Calculated properties

At the HSE06 level, Ge on Ga's site in wurtzite GaN in P63mc (charge +1) shows a distance from Ge to N (the 4 nearest N) of 1.89 Å and a stretching force constant between Ge and N (the 4 nearest N) of 11.8 eV/Å².